Compound  Space group  Case  Method  Median free path (heat carriers) [nm]  Median speed (heat carriers) [km/s]  Median lifetime (heat carriers) [ps]
YBiO4  P2/c  temp. 300 K  DFT (r2SCAN)  12  2.6  4.9
Cs2PdCl4  P4/mmm  temp. 300 K  r²SCAN+rVV10  13  1.4  8.2